First-principles data

| compound | symmetry | case | functional | work function φ [eV] |
|---|---|---|---|---|
| V$_{2}$CAs MAX phase (10$\bar{1}$2) surface | - | - | r²SCAN | 3.74 |
| NiAuSn | Pnma | (101) surface, no spin | r²SCAN | 4.52 |
| Ag$_{6}$MnF$_{12}$ (0001) surface | R$\bar{3}$ | - | r²SCAN | 6.40 |
| NiPt8 | I4/mmm | (411) surface | r²SCAN | 5.42 |
| Mg$_{2}$Ni$_{7}$ (40$\bar{1}$) surface | C2/m | - | r²SCAN | 4.13 |
| Zr$_{5}$Rh (010) surface | Cmcm | - | r²SCAN | 3.51 |
| Li$_{2}$PtGa (210) surface | F$\bar{4}$3m | - | r²SCAN | 3.45 |
| Tb$_{2}$W$_{2}$C$_{3}$ (20$\bar{1}$) surface | C2/m | - | r²SCAN | 2.43 |
| Y$_{2}$SiSe (010) surface | Cmcm | - | r2SCAN+rVV10 | 3.15 |
| Ir$_{2}$Si$_{3}$ (01$\bar{1}$2) surface | R$\bar{3}$c | - | r²SCAN | 4.50 |
| BaGdPd$_{2}$P$_{2}$ (11$\bar{2}$8) surface | P6$_{3}$/mmc | - | r²SCAN | 3.45 |
| PdIn$_{2}$ (331) surface | Fm$\bar{3}$m | - | r²SCAN | 4.26 |
| Co3In2Sn2 | Immm | (010) surface | r²SCAN | 4.41 |
| Ti4VGe3 | P-31m | (2-1-12) surface | r²SCAN | 4.05 |
| Nb4GaC2 | P63/mmc | (0001) surface | r²SCAN | 4.66 |
| Fe$_{8}$Co (631) surface | I4/mmm | - | r²SCAN | 4.12 |
| MnFe$_{7}$ (104) surface | I4/mmm | - | r²SCAN | 4.06 |
| Nd$_{2}$Th$_{3}$ (0001) surface | R$\bar{3}$m | - | r²SCAN | 3.44 |
| Mn2FeAl3 | P4/mmm | (110) surface | r²SCAN | 4.53 |
| Ca2In | Pnma | (112) surface | r²SCAN | 3.05 |
| Rh$_{2}$InSi (012) surface | Pmmn | - | r²SCAN | 4.43 |
| MnGaSi | P4/nmm | (111) surface | r²SCAN | 4.45 |
| HfMn6Sn6 | P6/mmm | (10-11) surface | r²SCAN | 4.40 |
| PrCuGe2 | Cmcm | (111) surface | r²SCAN | 3.63 |